First-principles data

* wurtzite ZnO (P63mc), Ag on Zn's site next to S on O's site, charge 0, spin 1/2, about C3v symmetry, nucleus: Zn with 3 O at 1.95 to 1.96 Å and 1 S at 2.27 Å, 3.78 Å from the atom with the most spin, mean of 3 alike: HSE06 (remark: the isotropic part lacks core polarization) isotropic hyperfine coupling constant of ⁶⁷Zn -4.08 MHz, b(⁶⁷Zn) (hyperfine convention A∥ = a + 2b) -0.66 MHz